{"formula": "gas-phase reaction Mo(OMe)4 → Mo(OMe)3 + OMe", "xc": "a collision-limit estimate on ωB97M(2)//PBE0-D3(BJ)", "remark": "not checked against measurements; a ground state's spin is unsure", "log10 of an upper bound on the high-pressure rate constant in s⁻¹ (200 °C)": -16.6, "log10 of an upper bound on the high-pressure rate constant in s⁻¹ (300 °C)": -10.2, "log10 of an upper bound on the high-pressure rate constant in s⁻¹ (400 °C)": -5.8}
{"formula": "beta-Ga2O3", "case": "H_i-C_O, charge 0, spin 1/2, on the O site with 3 Ga at a mean 1.91 Å, about Cs symmetry, nucleus: O with 4 Ga at 1.87 to 2.09 Å, 2.87 Å from the atom with the most spin, mean of 2 alike", "xc": "DD-PBE0 on HSE06 geometries", "remark": "this charge is never the stable one", "isotropic ¹⁷O hyperfine coupling a [MHz]": -8.91, "axial ¹⁷O hyperfine coupling b (A∥ = a + 2b) [MHz]": -4.86, "quadrupole coupling eQVzz/h of ¹⁷O [MHz]": -2.58, "net spin on the atom (in its Voronoi cell) [electrons]": 0.026}
{"formula": "wurtzite AlN", "sg": "P63mc", "case": "Cr on Al's site, in the growth that favours it most, with chemical potentials relative to the elements of -0.72 eV for Cr and -2.23 eV for Al", "xc": "r2SCAN with HSE06 band edges", "remark": "an unsure finite-size correction; not checked against measurements", "formation energy with Fermi level at valence band top (charge +3) [eV]": -1.91}
{"formula": "(-111)-oriented monoclinic HfO2 after surface hydroxylation (2.3 × 10¹⁴ terminal and 2.3 × 10¹⁴ bridging OH groups/cm²)", "case": "C atom (bonded to 3 H and Si; one of 6 alike) of intact adsorbed SiMe3(NHSiMe3), adsorption density 0.76 nm⁻²", "xc": "r2SCAN ΔSCF on r2SCAN+rVV10 geometries", "remark": "not checked against measurements", "core-level C 1s binding-energy shift (relative to C bonded to 3 H and Si in gaseous SiMe3(NHSiMe3)) [eV]": -0.21, "initial-state part of the C 1s shift (relative to C bonded to 3 H and Si in gaseous SiMe3(NHSiMe3)) [eV]": 0.71, "final-state (screening) part of the C 1s shift (relative to C bonded to 3 H and Si in gaseous SiMe3(NHSiMe3)) [eV]": -0.92}